Computed values

Formula, Space group, System, Theory, Remark, Surface energy [J/m²]
LaSnSe, "P4/nmm, No. 129", "(100) surface plane, slab thickness = 16.7 Å", DFT-PBEsol, -, 0.95
Zr2MnRh, P4/mmm, "(110) surface, 6.8 Å film", DFT-PBEsol, -, 2.19
ZrTa2NbN4, "P-6m2, No. 187", "(11-20) surface plane, slab thickness = 6.0 Å", DFT-HSE06, doubtful: it includes the strain energy of another functional's geometry, 2.64
Pt3Pd7, C2/m, "(100) surface, 20.6 Å film", DFT-r2SCAN, -, 1.99
YIrZn, Cmcm, "(100) surface, 6.2 Å film", DFT-PBEsol, -, 1.55
Mg5Zn, "P-6m2, No. 187", "(11-20) surface plane, slab thickness = 9.4 Å", MS0, doubtful: it includes the strain energy of another functional's geometry, 0.76
Mg7In2, "P-31m, No. 162", "(11-20) surface plane, slab thickness = 11.0 Å", PBEsol+D3(BJ), doubtful: it includes the strain energy of another functional's geometry, 1.03
ordered In0.5Al0.5Bi, "I-42d, No. 122", "(110) surface plane, slab thickness = 9.3 Å", PET-OMAD-S (machine-learned potential), -, 0.35
VIr3, P63/mmc, "(0001) surface, 8.6 Å film", vdW-DF-cx, doubtful: it includes the strain energy of another functional's geometry, 3.16
D024 TiPt3, "P6_3/mmc, No. 194", "(0001) surface plane, slab thickness = 6.7 Å", PET-OMat-S (machine-learned potential), -, 1.72
Pd4AgO8, C2/m, "(110) surface, 15.6 Å film", MACE-MPA-0 (machine-learned potential), -, 0.74
ScInS2, R-3m, "(11-20) surface, 3.7 Å film", PET-OMAD-S (machine-learned potential), -, 0.48
BaS3, Aea2, "(010) surface, 8.6 Å film", HISS+SOC, doubtful: it includes the strain energy of another functional's geometry, 0.24
AlB2-type VB2, P6/mmm, "(10-11) surface, 3.9 Å film", r2SCAN+D3(BJ)-ATM, -, 2.79
NpO2, "Fm-3m, No. 225", "(110) surface plane, slab thickness = 3.8 Å", DFT-r2SCAN, doubtful: it includes the strain energy of another functional's geometry, 1.21
Nb4Ru5Zn, "P4/mmm, No. 123", "(110) surface plane, slab thickness = 6.7 Å", DFT-PBEsol, -, 2.29
FeCoAl2, Fm-3m, "(110) surface, 4.0 Å film", HISS, doubtful: it includes the strain energy of another functional's geometry, 1.11
HfCoPt2, "I4/mmm, No. 139", "(100) surface plane, slab thickness = 5.8 Å", PET-OMat-S (machine-learned potential), -, 2.12
MnCo3Al4, "P4/mmm, No. 123", "(110) surface plane, slab thickness = 8.0 Å", DFT-PBEsol, -, 2.35
CoNi4, "I4/m, No. 87", "(001) surface plane, slab thickness = 3.5 Å", DFT-r2SCAN, -, 2.49
LaScPd2Ga2, "P-3m1, No. 164", "(10-10) surface plane, slab thickness = 7.7 Å", HSE03+SOC, doubtful: it includes the strain energy of another functional's geometry, 1.32
NiSe2, "I4_1/amd, No. 141", "(001) surface plane, slab thickness = 9.7 Å", DFT-HSE06, doubtful: it includes the strain energy of another functional's geometry, 0.36
SrNi4P2, "P4_2/mnm, No. 136", "(001) surface plane, slab thickness = 8.7 Å", r2SCAN+rVV10, -, 1.67
YCu4, I4/mmm, "(001) surface, 4.4 Å film", DFT-r2SCAN, -, 1.21